HgBe3Te4 [I-42m, #121] by HSEsol => magnetization M 0.00 μB per atom
LuNiSi [Pnma] by r2SCAN meta-GGA => bulk modulus 131 GPa